Ca2Ge [Fm-3m]; r2SCAN+rVV10; enthalpy of formation -0.73 eV per atom
CsAu4Bi4 [P42/nmc], gap: HSE06; r2SCAN, with independent particles; layer thickness d (OD = 3, λ = 193 nm) 66 nm; index of refraction of the film at 193 nm 1.03; thin-film extinction coefficient (k) at λ = 193 nm 1.72
tetragonal BaAl4 [I4/mmm, tetragonal]; r²SCAN; atomic volume 23.6 Å3/atom
Ba2PrGaSe5 [Cmc21]; HSE06 (remark: without spin-orbit coupling); assured Nv*K* for holes (HSE06) 1.7; assured valence-band density of states effective mass at the HSE06 level 0.97 m₀; HSE06 Fermi surface complexity factor for electrons 1.2; me* (HSE06, lightest direction) 0.15 m₀; me* (HSE06, heaviest direction) 0.78 m₀; minimum same-k energy spacing from the lowest conduction band to the next near the conduction band minimum in HSE06 0.44 eV
cubic Sc4C3 [I-43d, cubic]; AMSET (on r2SCAN's bands); electron mobility (μe) in the PD 247.2 cm2/V·s; mobility μp of holes in the photodiode material 745.8 cm2/V·s
rhombohedral Mg4TeSe3 [R3m, rhombohedral]; r²SCAN; phononic thermal conductivity κph parallel to the crystallographic a axis at 300 K from the BTE at the r2SCAN level 14.64 W/(m·K); κph(300 K) parallel to b from the Peierls–Boltzmann equation at the r²SCAN level 14.64 W/(m·K); c-axis lattice thermal conductivity at 300 K from the Boltzmann transport equation with r2SCAN 9.12 W/(m·K); phonon mean free path at which the normalized cumulative κL reaches 0.5 (BTE with r2SCAN, T = 300 K) 75.6 nm; isotropic average of the lattice thermal conductivity tensor at 300 K without isotopic disorder (phonon Boltzmann equation, r2SCAN meta-GGA) 13.76 W/(m·K); four-phonon (4ph) share of scattering among the phonons responsible for heat transport at 300 K from the Peierls–Boltzmann equation in r2SCAN 15.0 %
orthorhombic Sr3Ga3Al [Imm2, orthorhombic]; r2SCAN+rVV10; theoretical bandgap energy 0.00 eV
pyrite-type PdSb2; r²SCAN; magnetic moment per atom 0.00 μB/atom